Computed values

r²SCAN gives cubic SiC (3C, F-43m) with 6.25% of the silicon atoms replaced by tellurium (3.0×10²¹ cm⁻³) (periodic neutral impurities, r2SCAN lattice of the undoped host) (remark: the same calculation in HSE06 missed its lab check) a spin–orbit coupling (SOC) correction to the optical mass for rigid-band filling of the pure host to the same electron density of 0.0 %.